Simulation summary

We ran revTPSS on Sr2AuSi3 (P6/mmm) and found that its formation energy is -0.62 eV atom⁻¹.

When ReOs$_{3}$B$_{4}$ (P-6m2) is calculated with DFT (r2SCAN), the formation energy is -0.29 eV atom⁻¹.